Crystal, Space group, Case, Theory, Result
ZnCu3Mg2, No. 194, "Zn_Mg^{0} defect, 36-atom cell", HSE06, DOS within ~0.4 eV of E_F 0.290 states/eV per atom
Nb8V2Mo, C2/m, -, HSE06, DOS within ~0.4 eV of E_F 1.034 states/eV per atom
ZrCd, P4/nmm, "neutral Cd vacancy, 36-atom cell", HISS, DOS within ~0.4 eV of E_F 0.556 states/eV per atom
ZrSc2YSb2, No. 107, "V_Y^{0} defect, 30-atom cell", WC, DOS within ~0.4 eV of E_F 1.135 states/eV per atom
Ni4Sr3Ge4, No. 217, "Ge_Ni^{0} defect, 33-atom cell", HSE06, DOS within ~0.4 eV of E_F 0.406 states/eV per atom
Ga4CoIr2, No. 166, "Ir_Ga^{0} defect (11-fold site), 28-atom cell", r²SCAN, DOS within ~0.4 eV of E_F 0.531 states/eV per atom
Pt2GeSi, No. 26, "V_Ge^{0} defect (site 1 of 2), 32-atom cell", r²SCAN, DOS within ~0.4 eV of E_F 0.249 states/eV per atom
Ga3Sr2, No. 63, "H_i^{0} defect, 50-atom cell", r²SCAN, DOS within ~0.4 eV of E_F 0.537 states/eV per atom
ZrV4W, F-43m, "neutral V-on-Zr antisite, 24-atom cell", HSE06, DOS within ~0.4 eV of E_F 0.802 states/eV per atom
CuPd5Mn2, No. 139, -, r²SCAN, DOS within ~0.4 eV of E_F 0.566 states/eV per atom; spin polarization near the Fermi level -11.62 %; largest local magnetic moment (spin contribution) 4.221 μB
PbFe, No. 191, -, r²SCAN, DOS within ~0.4 eV of E_F 0.538 states/eV per atom; spin polarization near the Fermi level -22.26 %; largest local magnetic moment (spin contribution) 2.659 μB
Co2MnScC, No. 10, "V_Co^{0} defect, 30-atom cell", r²SCAN, DOS within ~0.4 eV of E_F 0.637 states/eV per atom; spin polarization near the Fermi level -12.84 %; net spin magnetisation per cell 20.32 μB; largest local magnetic moment (spin contribution) 2.393 μB